Simulation summary

formula	space group	system	method	calculated energy band gap [eV]
CoZnTe$_{2}$	P-4m2	(001) biaxial strain, ε$_{∥}$ = +3%, ε$_{⊥}$ = 0	B3LYP	2.40
ordered In$_{0.125}$Ga$_{0.875}$P	P3m1	under biaxial strain of +2% in the (0001) plane	revPBE	0.85